Simulation summary

formula & space group & case & method & remark & bond length d of the most stretched Ru–Ru pair at a shear strain of 14% [Å] & bond length d of the most stretched Ru–Ru pair at a shear strain of 15.9% [Å] & bond length d of the most stretched Ru–Ru pair at a shear strain of 17.5% [Å] & bond length d of the most stretched Ru–Ru pair at a shear strain of 19.2% [Å] & bond length d of the most stretched Ru–Ru pair at a shear strain of 21% [Å] \\
\hline
RuSi & Pm$\bar{3}$m & fully relaxed (110)[1$\bar{1}$0] shear deformation & r2SCAN meta-GGA & past the first instability in r2SCAN & 3.153 & 3.194 & 3.228 & 3.266 & 3.305 \\